r²SCAN gives ZrNiPtZn (space group F-43m) a NN Ni–Zn separation of 2.71 angstrom, a NN Zr–Ni separation of 2.71 angstrom and a NN Zr–Pt separation of 2.71 angstrom.
r²SCAN+rVV10 gives Fr4ZnBi2 (space group C2221) a NN Zn–Bi separation of 2.56 angstrom, a NN Fr–Bi separation of 3.88 angstrom and a NN Fr–Zn separation of 3.89 angstrom.
r²SCAN gives AcZnPuO6 (space group P312) a NN Pu–O separation of 2.00 angstrom, a NN Zn–O separation of 2.11 angstrom and a NN Ac–O separation of 2.52 angstrom.
r²SCAN gives ScPtGaAl (space group Amm2) a NN Pt–Al separation of 2.50 angstrom, a NN Pt–Ga separation of 2.58 angstrom and a NN Sc–Pt separation of 2.73 angstrom.
r²SCAN predicts that Ru2ZnSn (space group Fm-3m) has a NN Ru–Sn separation of 2.69 angstrom and a NN Ru–Zn separation of 2.69 angstrom.
r²SCAN gives MnCo3B4 (space group Pm) a shortest B–B distance of 1.80 angstrom, a NN Co–B separation of 2.07 angstrom and a NN Mn–B separation of 2.12 angstrom.
r²SCAN predicts that Bi16O25 (space group I-42m) has a NN Bi–O separation of 2.08 angstrom.
r²SCAN predicts that RbMgScO3 (space group Cmcm) has a NN Sc–O separation of 1.93 angstrom, a NN Mg–O separation of 1.98 angstrom and a NN Rb–O separation of 2.82 angstrom.
r²SCAN gives LaScPt2Zn2 (space group P-3m1) a NN Pt–Zn separation of 2.55 angstrom, a NN Sc–Zn separation of 2.89 angstrom and a NN La–Pt separation of 3.27 angstrom.
r²SCAN predicts that Hf2ZrPd4Si4 (space group Immm) has a NN Pd–Si separation of 2.39 angstrom, a NN Zr–Si separation of 2.80 angstrom and a NN Hf–Si separation of 2.83 angstrom.
r²SCAN gives Am3SbO3 (space group C2/m) a NN Am–O separation of 2.24 angstrom and a NN Am–Sb separation of 3.29 angstrom.
r²SCAN+rVV10 predicts that KNbBr6 (space group F-43m) has a NN Nb–Br separation of 2.52 angstrom and a NN K–Br separation of 3.66 angstrom.